Calculated properties

* PbO, free-standing 2D crystal, +2% uniaxial strain along the shortest lattice vector: DFT (r2SCAN) energy relative to the unstrained cell 1.831 meV/atom, uniaxial stress, positive in tension 0.937 N/m